First-principles data

Calculations on a Sm substitutional on Mg in MgTeO4 (space group P2/c) (in equilibrium with the phases into which the crystal would decompose) with r2SCAN with HSE06 band edges (remark: further charges may be stable) yield a formation energy E_f of the defect with charge +1 for a Fermi level at the top of the valence band of -0.86 eV.